Calculated properties

4H-SiC(0001), with one H on each top Si atom, reaction Si-H* + Hf(NMe2)4 → Si-Hf(NMe2)3* + HNMe2 (ligand exchange on a hydrogen-ended surface), A = 0.98 nm² per surface cell
functional: RPBE//r2SCAN+rVV10
remark: not checked against measurements; on the hexagonally stacked one of this polytype's two terraces
adsorption energy before reaction (negative if bound): 0.51 eV
reaction energy (from the separated reactants to the separated products): 1.42 eV